Computed values

crystal, symmetry, method, remark, magnetic moment per atom [Bohr magnetons per atom]
monoclinic GaMo2O6, "Pc, #7", r2SCAN+U, -, 0.00
NbVCN, P-3m1, r²SCAN, -, 0.00
tetragonal N2O2PTa, "I4_1md, #109", r2SCAN+rVV10, -, 0.00
Rb3NiO3, Amm2, r²SCAN, -, 0.00
tetragonal O2Sn, "I4/m, #87", r2SCAN+rVV10, -, 0.00
rhombohedral Fe2Mn3O8V, "R3m, #160", r2SCAN+U, -, 1.00
trigonal BeC4MgSi3, "P3m1, #156", GGA-PBE, -, 0.00
orthorhombic CoF4K, "Pnma, #62", r2SCAN+U, -, 0.00
triclinic Fe4Li5O9, "P1, #1", r2SCAN+U, -, 0.00
NaZnP, P4/nmm, HSEsol, -, 0.00
tetragonal As5Nb4Rh5, "I-4, #82", r²SCAN, -, 0.00
NdMnGe3, Cm, r²SCAN, 4f moments left out, 0.00
Ag2Mg3S4, I222, GGA-PBE, -, 0.00
monoclinic B3BiCa4O10, "Cm, #8", r²SCAN, -, 0.00
trigonal AsCo3Mn2, "P-3m1, #164", r²SCAN, -, 1.67
tetragonal B4Fe4ScY, "P4/mmm, #123", r²SCAN, -, 0.00
Tl2HgHfS4, I-42m, r2SCAN+rVV10, -, 0.00
monoclinic B2BaO6Zr, "P2_1, #4", r²SCAN, -, 0.00
AgAuSe3, C2/c, r2SCAN+rVV10, -, 0.00
orthorhombic InLiSe2, "Ibam, #72", r2SCAN+rVV10, -, 0.00
2H-S2Ta, -, r2SCAN+rVV10, -, 0.00
TbPd3Au4, R-3m, r²SCAN, 4f moments left out, 0.00
tetragonal O4PbS, "I4_1/amd, #141", r²SCAN, -, 0.00
orthorhombic As4MgMn5, "Ima2, #46", r²SCAN, -, 0.00